Simulation summary

1. gas-phase ligand exchange VOCl3 + Al(N(CH3)2)3 → VO(N(CH3)2)Cl2 + Al(N(CH3)2)2Cl: transition-state theory with Eckart tunneling on PW6B95-D3(BJ)//ωB97X-D3(BJ) (remark: not checked against measurements; one step's saddle wasn't found in DFT; overstated, as the saddle lies below the reactants) log10 rate constant (cm3 molecule-1 s-1, 100 °C, high-P limit) -10.3, log10 rate constant (cm3 molecule-1 s-1, 200 °C, high-P limit) -11.5, log10 rate constant (cm3 molecule-1 s-1, 300 °C, high-P limit) -12.4, log10 rate constant (cm3 molecule-1 s-1, 400 °C, high-P limit) -12.9
2. metathesis reaction Ti(CH3)Cl3(g) + SiH3N(CH3)2(g) → Ti(N(CH3)2)(CH3)Cl2(g) + SiH3Cl(g): transition-state theory with Eckart tunneling on PW6B95-D3(BJ)//ωB97X-D3(BJ) (remark: not checked against measurements) log10 rate constant (cm3 molecule-1 s-1, 100 °C, high-P limit) -20.6, log10 rate constant (cm3 molecule-1 s-1, 200 °C, high-P limit) -19.6, log10 rate constant (cm3 molecule-1 s-1, 300 °C, high-P limit) -19.0, log10 rate constant (cm3 molecule-1 s-1, 400 °C, high-P limit) -18.5
3. formation of Hf(N(CH3)2)3(SiH3) and SiH3N(CH3)2 from Hf(N(CH3)2)4 and Si2H6 in the gas phase: transition-state theory with Eckart tunneling on r2SCAN-D4//ωB97X-D3(BJ) (remark: not checked against measurements) log10 rate constant (cm3 molecule-1 s-1, 100 °C, high-P limit) -24.6, log10 rate constant (cm3 molecule-1 s-1, 200 °C, high-P limit) -22.8, log10 rate constant (cm3 molecule-1 s-1, 300 °C, high-P limit) -21.6, log10 rate constant (cm3 molecule-1 s-1, 400 °C, high-P limit) -20.8
4. oxidative addition RhCl(CO)2(g) + GeH4(g) → RhH(GeH3)Cl(CO)2(g): transition-state theory with Eckart tunneling on ωB97M-V//ωB97X-D3(BJ) (remark: this method missed its lab check on rates; in ωB97M-V at 300 °C it's limited by collisions, so only an upper bound; overstated, as the saddle lies below the reactants; may be far slower at low pressure) log10 rate constant (cm3 molecule-1 s-1, 100 °C, high-P limit) -9.5, log10 rate constant (cm3 molecule-1 s-1, 200 °C, high-P limit) -9.5, log10 rate constant (cm3 molecule-1 s-1, 300 °C, high-P limit) -9.4, log10 rate constant (cm3 molecule-1 s-1, 400 °C, high-P limit) -9.4
5. gas-phase silyl group transfer between GeH4 and Si2Cl6 producing GeH3SiCl3 and SiHCl3: transition-state theory with Eckart tunneling on r2SCAN-D4//ωB97X-D3(BJ) (remark: not checked against measurements) log10 rate constant (cm3 molecule-1 s-1, 100 °C, high-P limit) -50.8, log10 rate constant (cm3 molecule-1 s-1, 200 °C, high-P limit) -42.8, log10 rate constant (cm3 molecule-1 s-1, 300 °C, high-P limit) -37.6, log10 rate constant (cm3 molecule-1 s-1, 400 °C, high-P limit) -33.9
6. oxidative addition CoH(PF3)3(g) + CH3CH2I(g) → CoH(C2H5)I(PF3)3(g): transition-state theory with Eckart tunneling on PBE0-D3(BJ)//ωB97X-D3(BJ) (remark: the same calculation in ωB97M-V missed its lab check on rates; may be far slower at low pressure; backside and radical paths weren't searched) log10 rate constant (cm3 molecule-1 s-1, 100 °C, high-P limit) -21.1, log10 rate constant (cm3 molecule-1 s-1, 200 °C, high-P limit) -20.0, log10 rate constant (cm3 molecule-1 s-1, 300 °C, high-P limit) -19.2, log10 rate constant (cm3 molecule-1 s-1, 400 °C, high-P limit) -18.7
7. gas-phase conversion of MoI4 to Mo(NH2NH)I3 via protonolysis by N2H4 with release of HI: transition-state theory with Eckart tunneling on ωB97M-V//ωB97X-D3(BJ) (remark: this method missed its lab check on rates) log10 rate constant (cm3 molecule-1 s-1, 100 °C, high-P limit) -12.8, log10 rate constant (cm3 molecule-1 s-1, 200 °C, high-P limit) -13.0, log10 rate constant (cm3 molecule-1 s-1, 300 °C, high-P limit) -13.1, log10 rate constant (cm3 molecule-1 s-1, 400 °C, high-P limit) -13.1
8. gas-phase ligand exchange between SiH(OCH3)3 and BH3 to form SiH2(OCH3)2 and BH2OCH3: transition-state theory with Eckart tunneling on CCSD(T)//ωB97X-D3(BJ) (remark: not checked against measurements; overstated, as the saddle lies below the reactants) log10 rate constant (cm3 molecule-1 s-1, 100 °C, high-P limit) -15.8, log10 rate constant (cm3 molecule-1 s-1, 200 °C, high-P limit) -15.5, log10 rate constant (cm3 molecule-1 s-1, 300 °C, high-P limit) -15.3, log10 rate constant (cm3 molecule-1 s-1, 400 °C, high-P limit) -15.1
9. gas-phase conversion of B(CH3)3 to BI(CH3)2 via protonolysis by HI with release of CH4: transition-state theory with Eckart tunneling on PW6B95-D3(BJ)//ωB97X-D3(BJ) (remark: the same calculation in ωB97M-V missed its lab check on rates) log10 rate constant (cm3 molecule-1 s-1, 100 °C, high-P limit) -22.9, log10 rate constant (cm3 molecule-1 s-1, 200 °C, high-P limit) -20.9, log10 rate constant (cm3 molecule-1 s-1, 300 °C, high-P limit) -19.5, log10 rate constant (cm3 molecule-1 s-1, 400 °C, high-P limit) -18.5
10. gas-phase ligand exchange between RuH(O)F3 and SiH4 to form RuH2(O)F2 and SiH3F: transition-state theory with Eckart tunneling on CCSD(T)//ωB97X-D3(BJ) (remark: not checked against measurements; a species has a lower, rearranged form; its basis overbinds saddles with such heavy atoms, so the barrier is probably too low) log10 rate constant (cm3 molecule-1 s-1, 100 °C, high-P limit) -19.7, log10 rate constant (cm3 molecule-1 s-1, 200 °C, high-P limit) -18.4, log10 rate constant (cm3 molecule-1 s-1, 300 °C, high-P limit) -17.5, log10 rate constant (cm3 molecule-1 s-1, 400 °C, high-P limit) -16.8
11. insertion B(CH3)3(g) + GeH2(g) → CH3B(CH3)GeH2CH3(g): transition-state theory with Eckart tunneling on ωB97M-V//ωB97X-D3(BJ) (remark: this method missed its lab check on rates; overstated, as the saddle lies below the reactants; may be far slower at low pressure) log10 rate constant (cm3 molecule-1 s-1, 100 °C, high-P limit) -9.6, log10 rate constant (cm3 molecule-1 s-1, 200 °C, high-P limit) -10.3, log10 rate constant (cm3 molecule-1 s-1, 300 °C, high-P limit) -10.9, log10 rate constant (cm3 molecule-1 s-1, 400 °C, high-P limit) -11.3
12. gas-phase oxidative addition Mo(EtCp)2 + H2O → MoH(EtCp)2(OH): transition-state theory with Eckart tunneling on ωB97M-V//ωB97X-D3(BJ) (remark: this method missed its lab check on rates; needs a change of spin, so may be far slower; another path, which needs no crossing of spins, may set the rate; may be far slower at low pressure) base-10 logarithm of the bimolecular rate constant in cm³ molecule⁻¹ s⁻¹ for the singlet path at 100 °C in the high-pressure limit -23.0, base-10 logarithm of the bimolecular rate constant in cm³ molecule⁻¹ s⁻¹ for the singlet path at 200 °C in the high-pressure limit -21.3, base-10 logarithm of the bimolecular rate constant in cm³ molecule⁻¹ s⁻¹ for the singlet path at 300 °C in the high-pressure limit -20.1, base-10 logarithm of the bimolecular rate constant in cm³ molecule⁻¹ s⁻¹ for the singlet path at 400 °C in the high-pressure limit -19.2
13. gas-phase ligand exchange between RuHCl3 and SiH4 to form RuH2Cl2 and SiH3Cl: transition-state theory with Eckart tunneling on PBE0-D3(BJ)//ωB97X-D3(BJ) (remark: not checked against measurements; a ground state's spin is unsure; spin-contaminated; needs a change of spin, so may be far slower; a path in another spin may be far faster) base-10 logarithm of the bimolecular rate constant in cm³ molecule⁻¹ s⁻¹ for the singlet path at 100 °C in the high-pressure limit -13.6, base-10 logarithm of the bimolecular rate constant in cm³ molecule⁻¹ s⁻¹ for the singlet path at 200 °C in the high-pressure limit -13.5, base-10 logarithm of the bimolecular rate constant in cm³ molecule⁻¹ s⁻¹ for the singlet path at 300 °C in the high-pressure limit -13.4, base-10 logarithm of the bimolecular rate constant in cm³ molecule⁻¹ s⁻¹ for the singlet path at 400 °C in the high-pressure limit -13.4
14. gas-phase ligand exchange between WH2Cl3 and SiH4 to form WH3Cl2 and SiH3Cl: transition-state theory with Eckart tunneling on ωB97M-V//ωB97X-D3(BJ) (remark: not checked against measurements; a structure keeps a stray imaginary mode; strong spin-orbit coupling is left out) log10 rate constant (cm3 molecule-1 s-1, 100 °C, high-P limit) -22.4, log10 rate constant (cm3 molecule-1 s-1, 200 °C, high-P limit) -20.7, log10 rate constant (cm3 molecule-1 s-1, 300 °C, high-P limit) -19.5, log10 rate constant (cm3 molecule-1 s-1, 400 °C, high-P limit) -18.6
15. gas-phase OA reaction Rh(hfac)(CO) + CH3CH2I ⟶ Rh(C2H5)(hfac)I(CO), hfac: hexafluoroacetylacetonate: transition-state theory with Eckart tunneling on r2SCAN-D4//ωB97X-D3(BJ) (remark: the same calculation in ωB97M-V missed its lab check on rates; overstated, as the saddle lies below the reactants; may be far slower at low pressure; backside and radical paths weren't searched) log10 rate constant (cm3 molecule-1 s-1, 100 °C, high-P limit) -9.7, log10 rate constant (cm3 molecule-1 s-1, 200 °C, high-P limit) -9.6, log10 rate constant (cm3 molecule-1 s-1, 300 °C, high-P limit) -9.8, log10 rate constant (cm3 molecule-1 s-1, 400 °C, high-P limit) -10.4
16. the gas-phase protolysis Cu(dmap)2 + N2H4 → Cu(NH2NH)(dmap) + Hdmap, Hdmap: 1-dimethylamino-2-propanol, dmap: 1-dimethylamino-2-propoxide: transition-state theory with Eckart tunneling on ωB97M-V//ωB97X-D3(BJ) (remark: this method missed its lab check on rates) log10 rate constant (cm3 molecule-1 s-1, 100 °C, high-P limit) -20.6, log10 rate constant (cm3 molecule-1 s-1, 200 °C, high-P limit) -18.7, log10 rate constant (cm3 molecule-1 s-1, 300 °C, high-P limit) -17.9, log10 rate constant (cm3 molecule-1 s-1, 400 °C, high-P limit) -17.4
17. Ta((CH3)3CN)(N(CH3)2)3 + SiH2Cl2 gas-phase silylation to Ta((CH3)3CN)(N(CH3)2)2(SiHCl2) + HN(CH3)2: transition-state theory with Eckart tunneling on PBE0-D3(BJ)//ωB97X-D3(BJ) (remark: not checked against measurements) log10 rate constant (cm3 molecule-1 s-1, 100 °C, high-P limit) -25.3, log10 rate constant (cm3 molecule-1 s-1, 200 °C, high-P limit) -23.2, log10 rate constant (cm3 molecule-1 s-1, 300 °C, high-P limit) -21.8, log10 rate constant (cm3 molecule-1 s-1, 400 °C, high-P limit) -20.8
18. gas-phase reaction MoCp2 + Si(OH)(CH3)(OSiH3)2 → MoH(OSi(CH3)(OSiH3)2)Cp2, second reactant: a molecular model of a silanol beside a methyl; surface modeled: a low-k organosilicate: transition-state theory with Eckart tunneling on r2SCAN-D4//ωB97X-D3(BJ) (remark: not checked against measurements; needs a change of spin, so may be far slower; another path, which needs no crossing of spins, may set the rate) base-10 logarithm of the bimolecular rate constant in cm³ molecule⁻¹ s⁻¹ for the singlet path at 100 °C in the high-pressure limit -18.5, base-10 logarithm of the bimolecular rate constant in cm³ molecule⁻¹ s⁻¹ for the singlet path at 200 °C in the high-pressure limit -18.3, base-10 logarithm of the bimolecular rate constant in cm³ molecule⁻¹ s⁻¹ for the singlet path at 300 °C in the high-pressure limit -18.1, base-10 logarithm of the bimolecular rate constant in cm³ molecule⁻¹ s⁻¹ for the singlet path at 400 °C in the high-pressure limit -17.9
19. the gas-phase silylation HfI4 + SiHCl3 → Hf(SiCl3)I3 + HI: transition-state theory with Eckart tunneling on ωB97M-V//ωB97X-D3(BJ) (remark: not checked against measurements) log10 rate constant (cm3 molecule-1 s-1, 100 °C, high-P limit) -40.4, log10 rate constant (cm3 molecule-1 s-1, 200 °C, high-P limit) -35.0, log10 rate constant (cm3 molecule-1 s-1, 300 °C, high-P limit) -31.4, log10 rate constant (cm3 molecule-1 s-1, 400 °C, high-P limit) -28.8
20. the gas-phase insertion HfF4 + SiHCl → Hf(SiHClF)F3: transition-state theory with Eckart tunneling on CCSD(T)//ωB97X-D3(BJ) (remark: the same calculation in ωB97M-V missed its lab check on rates; in ωB97M-V at 300 °C it's limited by collisions, so only an upper bound; overstated, as the saddle lies below the reactants; may be far slower at low pressure; its basis overbinds saddles with such heavy atoms, so the barrier is probably too low) log10 rate constant (cm3 molecule-1 s-1, 100 °C, high-P limit) -9.5, log10 rate constant (cm3 molecule-1 s-1, 200 °C, high-P limit) -9.5, log10 rate constant (cm3 molecule-1 s-1, 300 °C, high-P limit) -9.4, log10 rate constant (cm3 molecule-1 s-1, 400 °C, high-P limit) -9.5
21. the gas-phase protolysis SiH(CH3)2(OCH3) + CH3OH → SiH(CH3)(OCH3)2 + CH4: transition-state theory with Eckart tunneling on CCSD(T)//ωB97X-D3(BJ) (remark: the same calculation in ωB97M-V missed its lab check on rates) log10 rate constant (cm3 molecule-1 s-1, 100 °C, high-P limit) -37.3, log10 rate constant (cm3 molecule-1 s-1, 200 °C, high-P limit) -32.6, log10 rate constant (cm3 molecule-1 s-1, 300 °C, high-P limit) -29.5, log10 rate constant (cm3 molecule-1 s-1, 400 °C, high-P limit) -27.3
22. vapor-phase conversion of Ta(CH3)3Cl2 and GeH3 into Ta(CH3)3Cl and GeH3Cl by an abstraction mechanism: transition-state theory with Eckart tunneling on PW6B95-D3(BJ)//ωB97X-D3(BJ) (remark: not checked against measurements; a structure keeps a stray imaginary mode; strong spin-orbit coupling is left out) log10 rate constant (cm3 molecule-1 s-1, 100 °C, high-P limit) -17.0, log10 rate constant (cm3 molecule-1 s-1, 200 °C, high-P limit) -16.3, log10 rate constant (cm3 molecule-1 s-1, 300 °C, high-P limit) -15.8, log10 rate constant (cm3 molecule-1 s-1, 400 °C, high-P limit) -15.4
23. the gas-phase oxidative addition CuI + H2O → CuH(OH)I: transition-state theory with Eckart tunneling on PBE0-D3(BJ)//ωB97X-D3(BJ) (remark: the same calculation in ωB97M-V missed its lab check on rates; part of the path wasn't followed, so the barrier may be higher; needs a change of spin, so may be far slower; may be far slower at low pressure; a path in another spin may be far faster) common logarithm of the limiting high-pressure second-order rate constant in cm³/(molecule·s) at 100 °C via the triplet pathway -49.4, common logarithm of the limiting high-pressure second-order rate constant in cm³/(molecule·s) at 200 °C via the triplet pathway -41.4, common logarithm of the limiting high-pressure second-order rate constant in cm³/(molecule·s) at 300 °C via the triplet pathway -36.1, common logarithm of the limiting high-pressure second-order rate constant in cm³/(molecule·s) at 400 °C via the triplet pathway -32.4
24. gas-phase oxidative addition Rh(MeC(NMe)2)(CO)2 + Si2H6 → Rh(MeC(NMe)2)(SiH3)2(CO)2, Me-amd: N,N'-dimethylacetamidinate: transition-state theory with Eckart tunneling on r2SCAN-D4//ωB97X-D3(BJ) (remark: the same calculation in ωB97M-V missed its lab check on rates; may be far slower at low pressure) log10 rate constant (cm3 molecule-1 s-1, 100 °C, high-P limit) -20.8, log10 rate constant (cm3 molecule-1 s-1, 200 °C, high-P limit) -19.6, log10 rate constant (cm3 molecule-1 s-1, 300 °C, high-P limit) -18.7, log10 rate constant (cm3 molecule-1 s-1, 400 °C, high-P limit) -18.1
25. gas-phase ligand exchange Ta(N(CH3)2)5 + SiH2Cl2 → TaH(N(CH3)2)4 + SiHCl2N(CH3)2: transition-state theory with Eckart tunneling on r2SCAN-D4//ωB97X-D3(BJ) (remark: not checked against measurements; overstated, as the saddle lies below the reactants) log10 rate constant (cm3 molecule-1 s-1, 100 °C, high-P limit) -20.4, log10 rate constant (cm3 molecule-1 s-1, 200 °C, high-P limit) -19.8, log10 rate constant (cm3 molecule-1 s-1, 300 °C, high-P limit) -19.4, log10 rate constant (cm3 molecule-1 s-1, 400 °C, high-P limit) -19.1
26. gas-phase ligand exchange between WBr5 and SiCl4 to form WBr4Cl and SiBrCl3: transition-state theory with Eckart tunneling on r2SCAN-D4//ωB97X-D3(BJ) (remark: not checked against measurements; strong spin-orbit coupling is left out) log10 rate constant (cm3 molecule-1 s-1, 100 °C, high-P limit) -28.5, log10 rate constant (cm3 molecule-1 s-1, 200 °C, high-P limit) -25.8, log10 rate constant (cm3 molecule-1 s-1, 300 °C, high-P limit) -24.1, log10 rate constant (cm3 molecule-1 s-1, 400 °C, high-P limit) -22.8
27. oxidative addition RuCl2(CO)2(g) + SiH2Cl2(g) → Ru(SiH2Cl)Cl3(CO)2(g): transition-state theory with Eckart tunneling on r2SCAN-D4//ωB97X-D3(BJ) (ωB97X-V for some structures) (remark: the same calculation in ωB97M-V missed its lab check on rates; a lower saddle may exist; needs a change of spin, so may be far slower; may be far slower at low pressure; a path in another spin may be far faster) common logarithm of the limiting high-pressure second-order rate constant in cm³/(molecule·s) at 100 °C via the triplet pathway -35.0, common logarithm of the limiting high-pressure second-order rate constant in cm³/(molecule·s) at 200 °C via the triplet pathway -30.6, common logarithm of the limiting high-pressure second-order rate constant in cm³/(molecule·s) at 300 °C via the triplet pathway -27.7, common logarithm of the limiting high-pressure second-order rate constant in cm³/(molecule·s) at 400 °C via the triplet pathway -25.7
28. gas-phase conversion of Ru(NH2)2F3 to Ru(NH2)3F2 via protonolysis by NH3 with release of HF: transition-state theory with Eckart tunneling on ωB97M-V//ωB97X-D3(BJ) (remark: this method missed its lab check on rates) log10 rate constant (cm3 molecule-1 s-1, 100 °C, high-P limit) -14.8, log10 rate constant (cm3 molecule-1 s-1, 200 °C, high-P limit) -14.5, log10 rate constant (cm3 molecule-1 s-1, 300 °C, high-P limit) -14.3, log10 rate constant (cm3 molecule-1 s-1, 400 °C, high-P limit) -14.1
29. the gas-phase protolysis W(CH3)6 + HBr → W(CH3)5Br + CH4: transition-state theory with Eckart tunneling on PW6B95-D3(BJ)//ωB97X-D3(BJ) (remark: the same calculation in ωB97M-V missed its lab check on rates) log10 rate constant (cm3 molecule-1 s-1, 100 °C, high-P limit) -18.6, log10 rate constant (cm3 molecule-1 s-1, 200 °C, high-P limit) -17.7, log10 rate constant (cm3 molecule-1 s-1, 300 °C, high-P limit) -17.0, log10 rate constant (cm3 molecule-1 s-1, 400 °C, high-P limit) -16.6
30. gas-phase addition Mo((CH3)3CN)2Cl2 + Si2H6 → Mo(SiH3NC(CH3)3)((CH3)3CN)(SiH3)Cl2: transition-state theory with Eckart tunneling on PBE0-D3(BJ)//ωB97X-D3(BJ) (remark: not checked against measurements; may be far slower at low pressure) log10 rate constant (cm3 molecule-1 s-1, 100 °C, high-P limit) -29.4, log10 rate constant (cm3 molecule-1 s-1, 200 °C, high-P limit) -26.5, log10 rate constant (cm3 molecule-1 s-1, 300 °C, high-P limit) -24.6, log10 rate constant (cm3 molecule-1 s-1, 400 °C, high-P limit) -23.2
31. insertion SiBr4(g) + SiHCl(g) → SiHBrClSiBr3(g): transition-state theory with Eckart tunneling on r2SCAN-D4//ωB97X-D3(BJ) (remark: the same calculation in ωB97M-V missed its lab check on rates; may be far slower at low pressure) log10 rate constant (cm3 molecule-1 s-1, 100 °C, high-P limit) -12.9, log10 rate constant (cm3 molecule-1 s-1, 200 °C, high-P limit) -13.2, log10 rate constant (cm3 molecule-1 s-1, 300 °C, high-P limit) -13.3, log10 rate constant (cm3 molecule-1 s-1, 400 °C, high-P limit) -13.4
32. gas-phase oxidative addition TaHCp2 + CH4 → TaH2(CH3)Cp2: transition-state theory with Eckart tunneling on r2SCAN-D4//ωB97X-D3(BJ) (remark: the same calculation in ωB97M-V missed its lab check on rates; needs a change of spin, so may be far slower; may be far slower at low pressure; strong spin-orbit coupling is left out) base-10 logarithm of the bimolecular rate constant in cm³ molecule⁻¹ s⁻¹ for the singlet path at 100 °C in the high-pressure limit -18.2, base-10 logarithm of the bimolecular rate constant in cm³ molecule⁻¹ s⁻¹ for the singlet path at 200 °C in the high-pressure limit -17.3, base-10 logarithm of the bimolecular rate constant in cm³ molecule⁻¹ s⁻¹ for the singlet path at 300 °C in the high-pressure limit -16.7, base-10 logarithm of the bimolecular rate constant in cm³ molecule⁻¹ s⁻¹ for the singlet path at 400 °C in the high-pressure limit -16.2